Calculated properties

zinc-blende ZnS in F-43m, Al on Zn's site next to a vacancy of Zn, charge -1, Cs symmetry, atom: the defect's Al, with 4 S as neighbours by r2SCAN (remark: the defect has a further local mode, which wasn't calculated) → single-atom spring constant k_max along the stiffest direction with all other atoms clamped 14.9 eV/Å², intermediate principal value of the onsite force-constant tensor Φii (all other atoms clamped) 11.4 eV/Å², on-site IFC (softest axis, other atoms fixed) 11.1 eV/Å²